Simulation summary

At the r2SCAN level, polar orthorhombic (Pca21) Hf0.5Zr0.5O2 with Y on 6.25% of the cation sites and compensating vacancies on 1.56% of the O sites ((111) film at +3% biaxial strain, one quasi-random Hf15Zr15Y2O63 cell, uniform polarization reversal through the tetragonal structure) (remark: the same calculation in r2SCAN+rVV10 missed its lab check; the tetragonal structure is distorted; real films switch at far lower fields) shows an intrinsic coercive field from max. dE/dP along the path, forward switching of 21.6 MV/cm and an ideal coercive field from the steepest point of the switching energy profile, backward of 6.5 MV/cm.
At the r2SCAN+rVV10 level, polar orthorhombic (Pca21) ZrO2 with Sc on 6.25% of the cation sites and compensating vacancies on 1.56% of the O sites (stress-free, one quasi-random Zr30Sc2O63 cell, uniform polarization reversal with oxygen crossing the cation planes, through Pbcm) (remark: this method missed its lab check; real films switch at far lower fields) shows an intrinsic coercive field from max. dE/dP along the path, forward switching of 14.7 MV/cm and an ideal coercive field from the steepest point of the switching energy profile, backward of 14.4 MV/cm.
According to PBEsol, polar o-ZrO2 co-doped on the cation sublattice with Lu (3.12%) and Nb (3.12%) (stress-free, single Zr30LuNbO64 special quasirandom structure, collective polarization reversal through the Pbcm intermediate with oxygen crossing the cation planes) (remark: the same calculation in r2SCAN+rVV10 missed its lab check; real films switch at far lower fields) has an intrinsic coercive field from max. dE/dP along the path, forward switching of 14.6 MV/cm and an ideal coercive field from the steepest point of the switching energy profile, backward of 14.8 MV/cm.
According to LDA, ZrO2:Zn (Pca2₁, 3.12% cation-site substitution, 1.56% of O sites vacant for charge balance) (unstressed, a single quasi-random Zr31ZnO63 supercell, uniform P reversal in which polar and spacer layers trade places) (remark: the same calculation in r2SCAN+rVV10 missed its lab check; real films switch at far lower fields) has an intrinsic coercive field from max. dE/dP along the path, forward switching of 8.5 MV/cm and an ideal coercive field from the steepest point of the switching energy profile, backward of 7.0 MV/cm.
At the PBEsol level, ZrO2:Ca (Pca2₁, 3.12% cation-site substitution, 1.56% of O sites vacant for charge balance) ((001) layer under equibiaxial strain of -3%, one Zr31CaO63 special quasi-random cell, domain-wall-free polarization reversal through the tetragonal phase) (remark: the same calculation in r2SCAN+rVV10 missed its lab check; real films switch at far lower fields) shows an intrinsic coercive field from max. dE/dP along the path, forward switching of 8.4 MV/cm and an ideal coercive field from the steepest point of the switching energy profile, backward of 7.9 MV/cm.
At the r2SCAN level, polar orthorhombic (Pca21) ZrO2 with La on 6.25% of the cation sites, compensating vacancies on 1.56% of the O sites and uncompensated vacancies on 1.56% of the O sites (stress-free, one quasi-random Zr30La2O62 cell, uniform polarization reversal with the polar and spacer layers swapping roles) (remark: the same calculation in r2SCAN+rVV10 missed its lab check; real films switch at far lower fields) shows an intrinsic coercive field from max. dE/dP along the path, forward switching of 6.5 MV/cm and an ideal coercive field from the steepest point of the switching energy profile, backward of 3.6 MV/cm.
At the PBEsol level, polar orthorhombic (Pca21) Hf0.5Zr0.5O2 with Ti on 6.25% of the cation sites ((001) film at +2% biaxial strain, one quasi-random Hf15Zr15Ti2O64 cell, uniform polarization reversal with oxygen crossing the cation planes, through Pbcm) (remark: the same calculation in r2SCAN+rVV10 missed its lab check; real films switch at far lower fields) shows an intrinsic coercive field from max. dE/dP along the path, forward switching of 15.1 MV/cm and an ideal coercive field from the steepest point of the switching energy profile, backward of 15.1 MV/cm.
According to r2SCAN+rVV10, Sn-substituted Pca2₁ HfO2, 6.25% of cation sites (0 GPa, one Hf30Sn2O64 quasirandom supercell, spatially uniform +P to −P switching, tetragonal pathway) (remark: this method missed its lab check; real films switch at far lower fields) has an intrinsic coercive field from max. dE/dP along the path, forward switching of 16.3 MV/cm and an ideal coercive field from the steepest point of the switching energy profile, backward of 22.6 MV/cm.
At the r2SCAN level, HfO2:Yb (Pca2₁, 12.5% cation-site substitution, 3.12% of O sites vacant for charge balance) (unstressed, a single quasi-random Hf28Yb4O62 supercell, uniform P reversal in which polar and spacer layers trade places) (remark: the same calculation in r2SCAN+rVV10 missed its lab check; real films switch at far lower fields) shows an intrinsic coercive field from max. dE/dP along the path, forward switching of 9.8 MV/cm and an ideal coercive field from the steepest point of the switching energy profile, backward of 5.0 MV/cm.
At the r2SCAN+rVV10 level, wurtzite-type AlN with magnesium substituted on 4.17% and titanium on 4.17% of the cation sites (σ = 0, Al44Mg2Ti2N48 SQS (one configuration), homogeneous P reversal, wurtzite → h-BN-like → inverted wurtzite) (remark: this method missed its lab check; real films switch at far lower fields) shows an intrinsic coercive field from max. dE/dP along the path, forward switching of 26.9 MV/cm and an ideal coercive field from the steepest point of the switching energy profile, backward of 26.6 MV/cm.
At the r2SCAN level, wurtzite GaN with Y on 33.3% of the cation sites ((0001) film at +2% biaxial strain, one quasi-random Ga32Y16N48 cell, uniform polarization reversal through the layered hexagonal structure) (remark: the same calculation in r2SCAN+rVV10 missed its lab check; real films switch at far lower fields) shows an intrinsic coercive field from max. dE/dP along the path, forward switching of 23.8 MV/cm and an ideal coercive field from the steepest point of the switching energy profile, backward of 24.0 MV/cm.
According to r2SCAN+rVV10, FE o-phase HfO2 (Pca2_1) containing substitutional Al (12.5% of cations, filling adjacent bc cation planes in turn) and compensating O vacancies (3.12% of O sites) (zero stress, Hf28Al4O62 supercell, homogeneous switching with the polar and spacer layers exchanging roles) (remark: this method missed its lab check; real films switch at far lower fields) has an intrinsic coercive field from max. dE/dP along the path, forward switching of 10.1 MV/cm and an ideal coercive field from the steepest point of the switching energy profile, backward of 7.4 MV/cm.
According to LDA, Si-substituted Pca2₁ HfO2, 6.25% of cation sites ((001) layer under equibiaxial strain of -2%, one Hf30Si2O64 special quasi-random cell, domain-wall-free polarization reversal through the tetragonal phase) (remark: the same calculation in r2SCAN+rVV10 missed its lab check; the tetragonal structure is distorted; real films switch at far lower fields) has an intrinsic coercive field from max. dE/dP along the path, forward switching of 17.8 MV/cm and an ideal coercive field from the steepest point of the switching energy profile, backward of 14.9 MV/cm.
At the r2SCAN+rVV10 level, polar Pca2₁ HfO2 with cation-site La and anion-site F fractions of 12.5% and 6.25% respectively (unstressed, a single quasi-random Hf28La4O60F4 supercell, uniform P reversal in which polar and spacer layers trade places) (remark: this method missed its lab check; another path to the same state is lower; real films switch at far lower fields) shows an intrinsic coercive field from max. dE/dP along the path, forward switching of 15.7 MV/cm and an ideal coercive field from the steepest point of the switching energy profile, backward of 5.7 MV/cm.
At the r2SCAN level, HfO2:Ba (Pca2₁, 3.12% cation-site substitution, 1.56% of O sites vacant for charge balance) ((001) layer under equibiaxial strain of 0%, one Hf31BaO63 special quasi-random cell, domain-wall-free polarization reversal through the tetragonal phase) (remark: the same calculation in r2SCAN+rVV10 missed its lab check; the tetragonal structure is distorted; real films switch at far lower fields) shows an intrinsic coercive field from max. dE/dP along the path, forward switching of 15.8 MV/cm and an ideal coercive field from the steepest point of the switching energy profile, backward of 7.9 MV/cm.
At the PBEsol level, polar o-ZrO2 co-doped on the cation sublattice with La (6.25%) and Nb (6.25%) (0 GPa, one Zr28La2Nb2O64 quasirandom supercell, spatially uniform +P to −P switching, tetragonal pathway) (remark: the same calculation in r2SCAN+rVV10 missed its lab check; probably an upper bound; real films switch at far lower fields) shows an intrinsic coercive field from max. dE/dP along the path, forward switching of 6.9 MV/cm and an ideal coercive field from the steepest point of the switching energy profile, backward of 8.0 MV/cm.